First-principles data

1. GaHfO3 (P-31m): r²SCAN magnetic moment 0.00 μ_B/atom
2. TiBeGe (P63/mmc): r²SCAN magnetic moment 0.00 μ_B/atom
3. HgNbS2 (P63/mmc): r²SCAN+rVV10 magnetic moment 0.00 μ_B/atom
4. RhAlGe (F-43m): r²SCAN magnetic moment 0.00 μ_B/atom